{"compound": "α-cristobalite SiO₂(101) surface with 4.9 single silanol groups per nm²", "system": "band of the O-H stretch of hydrogen-bonded OH bonded to Si (mixed with the O-H stretch of weakly hydrogen-bonded OH bonded to Hf and Si; the higher in wavenumber of 2 such; one mode per cell) at the reacting site after the step O-HfCl3* + glycol → O-HfCl2(OCH2CH2OH)* + HCl (earlier: HfCl4 binds at O-H and loses Cl as HCl), supercell cross-section 1.6 nm²", "method": "rev-vdW-DF2", "remark": "the product may have lower forms", "mean bond distance of the stretching bonds [Å]": 0.980}